DFT results

KCuO in I4/mmm, -3% biaxial strain in the (001) plane by r2SCAN meta-GGA → lowest optical phonon at the zone centre (negative if imaginary) 53.32 cm⁻¹